Computed values

Q: What does HISS give for La₆CO₅(010) surface [C2/m, #12] (thickness t = 5.5 Å)?
A: The E_vac − EF is 2.63 eV.

Task: estimate the HSE12s result for the (110) surface of VTc [Pm-3m] (10.6 Å film).
Answer: E_vac − EF 4.74 eV

Task: estimate the HISS result for Ni₄ZnAl(100) surface [C2/m, #12] (thickness t = 7.6 Å).
Answer: E_vac − EF 4.30 eV

Task: estimate the DFT (PBEsol) result for TaSi₂C₃(112̄0) surface [P3m1, #156] (thickness t = 5.6 Å).
Answer: E_vac − EF 4.36 eV

Task: estimate the DFT (PBEsol) result for a (100) surface slab of ScZr₂Co (approximately 9 Å thick, indexed in the ordered unit cell, with Ir on the outermost Co sites).
Answer: E_vac − EF 3.71 eV

Q: What does r2SCAN meta-GGA give for the (001) surface of CaMgIn [Pnma] (8.7 Å film)?
A: The E_vac − EF is 3.15 eV.

Q: What does r2SCAN+D3(BJ) give for a 2D sheet of NbSnS₂Se₂ [C2/m, #12] (2 monolayers)?
A: The E_vac − EF is 5.58 eV.

Q: What does HSE06 hybrid DFT give for WGeAs(010) surface [C2/m, #12] (thickness t = 8.1 Å) (remark: doubtful)?
A: The E_vac − EF is 4.92 eV.

Task: estimate the rVV10 result for a neutral lead-on-selenium antisite (next to 3 Pb) in a sheet of PbSnSe₂ (36-site supercell) (remark: doubtful).
Answer: E_vac − EF 5.54 eV

Q: What does DFT (PBEsol) give for a (001) surface slab of Hf₂CoNi₆ (approximately 12 Å thick, indexed in the ordered unit cell, with Ru on the outermost Ni sites)?
A: The E_vac − EF is 5.18 eV.

Q: What does r2SCAN meta-GGA give for the (001) surface of Ni4Al [I4/m] (5.3 Å film)?
A: The E_vac − EF is 4.86 eV.

Task: estimate the HSE06 hybrid DFT result for quaternary Heusler MnRhCoSn(110) surface (thickness t = 6.4 Å) (remark: doubtful).
Answer: E_vac − EF 4.54 eV

Q: What does DFT (PBEsol) give for NiTi martensite(100) surface (thickness t = 11.3 Å)?
A: The E_vac − EF is 3.22 eV.

Task: estimate the r2SCAN meta-GGA result for Ti₃Ir₂Pt(101) surface [P4/mmm, #123] (thickness t = 11.1 Å).
Answer: E_vac − EF 4.17 eV

Task: estimate the DFT-LDA result for a sheet of HfZrSe2Te2 [Pm] (1 layer) (remark: doubtful).
Answer: E_vac − EF 5.13 eV

Q: What does rev-vdW-DF2 give for the (100) surface of CaMgPt2Al [I-4m2] (8.2 Å film)?
A: The E_vac − EF is 3.89 eV.

Q: What does DFT (PBEsol) give for a neutral fluorine vacancy (site 1 of 3) in a sheet of In₃SeF₇ (33-site supercell) (remark: doubtful)?
A: The E_vac − EF is 4.48 eV.

Task: estimate the DFT (PBEsol) result for Mg₅HfAu₆(100) surface [C2/m, #12] (thickness t = 13.9 Å).
Answer: E_vac − EF 4.14 eV

Q: What does r2SCAN meta-GGA give for the (110) surface of Ag4CuZn5 [P4/mmm] (4.2 Å film)?
A: The E_vac − EF is 4.40 eV.

Q: What does vdW-DF2 give for a (110) surface slab of MgAuSb (approximately 11 Å thick, indexed in the ordered unit cell, with Zn on the outermost Mg sites)?
A: The E_vac − EF is 4.32 eV.

Q: What does r2SCAN meta-GGA give for a 2D sheet of CoTeI [Pmmn, #59] (thickness 1 layer)?
A: The E_vac − EF is 5.25 eV.

Q: What does DFT-LDA give for Ba₂IrO₃(100) surface [Immm, #71] (thickness t = 7.7 Å)?
A: The E_vac − EF is 3.44 eV.

Task: estimate the DFT (PBEsol) result for the (11-20) surface of RhZn2Ga [P63/mmc] (10.4 Å film).
Answer: E_vac − EF 4.62 eV

Task: estimate the DFT (PBEsol) result for B₃N₂As(100) surface [I4̄m2, #119] (thickness t = 8.5 Å) (remark: doubtful).
Answer: E_vac − EF 3.97 eV

Task: estimate the r2SCAN+rVV10 result for NiCuAl₂(112̄0) surface [R3m, #160] (thickness t = 5.5 Å).
Answer: E_vac − EF 4.51 eV

Q: What does HSE06 hybrid DFT give for YWN₂(001) surface [Pnma, #62] (thickness t = 10.4 Å) (remark: doubtful)?
A: The E_vac − EF is 4.11 eV.

Q: What does DFT (PBEsol) give for Ti₂Zn₅Si(100) surface [Pbam, #55] (thickness t = 5.5 Å)?
A: The E_vac − EF is 3.77 eV.

Task: estimate the HISS result for a (101̄0) surface slab of WTi₂O₆ (approximately 13 Å thick, indexed in the ordered unit cell, with Nb on the outermost Ti sites) (remark: doubtful: this k-mesh is coarse for a metal).
Answer: E_vac − EF 3.05 eV

Task: estimate the r2SCAN meta-GGA result for CdHg₂Te₃(110) surface [F222, #22] (thickness t = 7.5 Å).
Answer: E_vac − EF 4.63 eV

Task: estimate the r2SCAN meta-GGA result for the (010) surface of Zr2TiC2 [C2/m] (7.0 Å film).
Answer: E_vac − EF 3.68 eV

Q: What does PBEsol+U give for U₃O₈(100) surface [Cmmm, #65] (thickness t = 10.4 Å) (remark: doubtful)?
A: The E_vac − EF is 5.70 eV.

Q: What does HSE06 hybrid DFT give for the (100) surface of CaAg2GaS4 [I-42m] (13.6 Å film)?
A: The E_vac − EF is 6.69 eV.